| Formula | Case | Functional | Force pulling the Sn atom back toward the surface at 10.17 fs [eV/Å] | Force pulling the Sn atom back toward the surface at 21.6 fs [eV/Å] | Force pulling the Sn atom back toward the surface at 33.82 fs [eV/Å] | Force pulling the Sn atom back toward the surface at 44.66 fs [eV/Å] | Force pulling the Sn atom back toward the surface at 58.66 fs [eV/Å] | Force pulling the Sn atom back toward the surface at 71.81 fs [eV/Å] |
|---|---|---|---|---|---|---|---|---|
| bare (110) surface of rutile SnO2 | recoil ejection of Sn from the surface, kick along the outward normal to the Sn atom, which has 5 Sn-O bonds to the surface and lies 1.59 Å below the highest atom, 1.29 nm² cell at 0 K, one trajectory after a recoil of 16.08 eV | r2SCAN molecular dynamics | 4.03 | 2.67 | 3.19 | 3.05 | 4.14 | 4.11 |